First-principles data

According to r2SCAN, SrGa2Al4 (space group Cmmm) has a states at the Fermi level per eV per atom of its element (Sr 4d) of 0.33, a states at the Fermi level per eV per atom of its element (Ga 4s) of 0.053, a states at the Fermi level per eV per atom of its element (Ga 4p) of 0.34 and a states at the Fermi level per eV per atom of its element (Al 3p) of 0.23.
At the r2SCAN level, Mg2RhIn2 (space group Ibam) shows a states at the Fermi level per eV per atom of its element (Rh 4d) of 0.48, a states at the Fermi level per eV per atom of its element (In 5s) of 0.10 and a states at the Fermi level per eV per atom of its element (In 5p) of 0.61.
According to r2SCAN, Cu2Cr3NbS8 (space group Pmna) has a states at the Fermi level per eV per atom of its element (Cu 3d) of 0.020, a states at the Fermi level per eV per atom of its element (Cr 3d) of 0.007, a states at the Fermi level per eV per atom of its element (Nb 4d) of 0.073 and a states at the Fermi level per eV per atom of its element (S 3p) of 0.013.
At the r2SCAN level, Heusler Pd2TiSn shows a states at the Fermi level per eV per atom of its element (Pd 4d) of 0.26, a states at the Fermi level per eV per atom of its element (Ti 3d) of 1.35, a states at the Fermi level per eV per atom of its element (Sn 5s) of 0.022 and a states at the Fermi level per eV per atom of its element (Sn 5p) of 0.24.
At the r2SCAN level, Y6RhAu5 (space group Immm) shows a states at the Fermi level per eV per atom of its element (Y 4d) of 0.68, a states at the Fermi level per eV per atom of its element (Rh 4d) of 0.40 and a states at the Fermi level per eV per atom of its element (Au 5d) of 0.095.
At the r2SCAN+rVV10 level, Y6SnTe2Se3 (space group C2/m) shows a states at the Fermi level per eV per atom of its element (Y 4d) of 0.64, a states at the Fermi level per eV per atom of its element (Sn 5s) of 0.004, a states at the Fermi level per eV per atom of its element (Sn 5p) of 0.16, a states at the Fermi level per eV per atom of its element (Te 5s) of 0.005, a states at the Fermi level per eV per atom of its element (Te 5p) of 0.077 and a states at the Fermi level per eV per atom of its element (Se 4p) of 0.051.
At the r2SCAN level, Eu2Ir3Ga9 (space group Cmcm) shows a states at the Fermi level per eV per atom of its element (Eu 5d) of 0.49, a states at the Fermi level per eV per atom of its element (Eu 4f) of 1.05, a states at the Fermi level per eV per atom of its element (Ir 5d) of 0.38, a states at the Fermi level per eV per atom of its element (Ga 4s) of 0.028 and a states at the Fermi level per eV per atom of its element (Ga 4p) of 0.23.
According to r2SCAN, Li2PaPd5 (space group I4/mmm) has a states at the Fermi level per eV per atom of its element (Pa 6d) of 0.63, a states at the Fermi level per eV per atom of its element (Pa 5f) of 0.83 and a states at the Fermi level per eV per atom of its element (Pd 4d) of 0.14.
According to r2SCAN, Sr2Pd (space group Pnma) has a states at the Fermi level per eV per atom of its element (Sr 4d) of 0.37 and a states at the Fermi level per eV per atom of its element (Pd 4d) of 0.065.
At the r2SCAN level, Sr2CaPt (space group Pnma) shows a states at the Fermi level per eV per atom of its element (Sr 4d) of 0.60, a states at the Fermi level per eV per atom of its element (Ca 3d) of 0.43 and a states at the Fermi level per eV per atom of its element (Pt 5d) of 0.10.
At the r2SCAN level, CrTi3Se6 (space group R-3) shows a states at the Fermi level per eV per atom of its element (Cr 3d) of 0.47, a states at the Fermi level per eV per atom of its element (Ti 3d) of 1.16 and a states at the Fermi level per eV per atom of its element (Se 4p) of 0.11.
At the r2SCAN level, Ti2Ta3Si4 (space group P21/c) shows a states at the Fermi level per eV per atom of its element (Ti 3d) of 0.73, a states at the Fermi level per eV per atom of its element (Ta 5d) of 0.41 and a states at the Fermi level per eV per atom of its element (Si 3p) of 0.071.
According to r2SCAN+rVV10, Sr4MnAs4 (space group P42/nmc) has a states at the Fermi level per eV per atom of its element (Sr 4d) of 0.13, a states at the Fermi level per eV per atom of its element (Mn 3d) of 0.32, a states at the Fermi level per eV per atom of its element (As 4s) of 0.011 and a states at the Fermi level per eV per atom of its element (As 4p) of 0.31.
At the r2SCAN level, V7Al45 (space group C2/m) shows a states at the Fermi level per eV per atom of its element (V 3d) of 1.10 and a states at the Fermi level per eV per atom of its element (Al 3p) of 0.20.
At the r2SCAN+rVV10 level, Ra2NiSb2 (space group C2/m) shows a states at the Fermi level per eV per atom of its element (Ra 6d) of 0.25, a states at the Fermi level per eV per atom of its element (Ni 3d) of 1.47, a states at the Fermi level per eV per atom of its element (Sb 5s) of 0.017 and a states at the Fermi level per eV per atom of its element (Sb 5p) of 0.57.
According to r2SCAN, Zr5NbN6 (space group C2/m) has a states at the Fermi level per eV per atom of its element (Zr 4d) of 0.47, a states at the Fermi level per eV per atom of its element (Nb 4d) of 0.74 and a states at the Fermi level per eV per atom of its element (N 2p) of 0.11.
At the r2SCAN level, Sc2NiGa3 (space group Cm) shows a states at the Fermi level per eV per atom of its element (Sc 3d) of 0.73, a states at the Fermi level per eV per atom of its element (Ni 3d) of 0.40, a states at the Fermi level per eV per atom of its element (Ga 4s) of 0.023 and a states at the Fermi level per eV per atom of its element (Ga 4p) of 0.26.
According to r2SCAN, LuCu4Al8 (space group I4/mmm) has a states at the Fermi level per eV per atom of its element (Lu 5d) of 0.55, a states at the Fermi level per eV per atom of its element (Lu 4f) of 0.002, a states at the Fermi level per eV per atom of its element (Cu 3d) of 0.071 and a states at the Fermi level per eV per atom of its element (Al 3p) of 0.18.
At the r2SCAN+rVV10 level, Rb2MnAlSe4 (space group Fddd) shows a states at the Fermi level per eV per atom of its element (Mn 3d) of 0.51, a states at the Fermi level per eV per atom of its element (Al 3p) of 0.010 and a states at the Fermi level per eV per atom of its element (Se 4p) of 0.41.
At the r2SCAN level, BaAg2GaS4 (space group I222) shows a states at the Fermi level per eV per atom of its element (Ag 4d) of 0.40, a states at the Fermi level per eV per atom of its element (Ba 5d) of 0.060, a states at the Fermi level per eV per atom of its element (Ga 4s) of 0.004, a states at the Fermi level per eV per atom of its element (Ga 4p) of 0.041 and a states at the Fermi level per eV per atom of its element (S 3p) of 0.57.
According to r2SCAN, Fe4RhPd4 (space group I4/mmm) has a states at the Fermi level per eV per atom of its element (Fe 3d) of 0.62, a states at the Fermi level per eV per atom of its element (Rh 4d) of 0.51 and a states at the Fermi level per eV per atom of its element (Pd 4d) of 0.18.
At the r2SCAN level, Sc6PS4 (space group Cmcm) shows a states at the Fermi level per eV per atom of its element (Sc 3d) of 0.82, a states at the Fermi level per eV per atom of its element (P 3p) of 0.042 and a states at the Fermi level per eV per atom of its element (S 3p) of 0.056.
At the r2SCAN+rVV10 level, Ca11SnSb9 (space group Iba2) shows a states at the Fermi level per eV per atom of its element (Ca 3d) of 0.19, a states at the Fermi level per eV per atom of its element (Sn 5s) of 0.71, a states at the Fermi level per eV per atom of its element (Sn 5p) of 0.18, a states at the Fermi level per eV per atom of its element (Sb 5s) of 0.014 and a states at the Fermi level per eV per atom of its element (Sb 5p) of 0.34.
According to r2SCAN, SrMg5Al2 (space group Immm) has a states at the Fermi level per eV per atom of its element (Sr 4d) of 0.56 and a states at the Fermi level per eV per atom of its element (Al 3p) of 0.61.